Calculated properties

WPd$_{3}$ (#223); LDA; density of states within about 0.2 eV of the Fermi level: 0.353 states/eV per atom
CaBi$_{2}$TiO$_{6}$ (#187); r2SCAN (remark: doubtful); hole mass (harmonic mean over directions): 4.540 m_e
Ca$_{2}$Ti$_{2}$SnO$_{8}$ (#12), under uniaxial strain of -3% in the [001] direction; DD-RSH-CAM; calculated band gap: 6.55 eV
ZrB$_{12}$ (#225), +1.2% equibiaxial strain in (111); OFR2; density of states within about 0.4 eV of the Fermi level: 0.103 states/eV per atom; energy relative to the unstrained cell: 4.017 meV/atom; mean in-plane stress, positive in tension: 7.083 GPa